DFT results

According to DFT-PBEsol, Cd2SeS [P-4m2] (3 + 3 superlattice) has an in-plane (⊥ c) lattice thermal conductivity at room temperature of 7.325 W/m-K.
According to DFT-PBEsol, cadmium cyanamide [No. 166] has an in-plane (⊥ c) lattice thermal conductivity at room temperature of 5.512 W/m-K.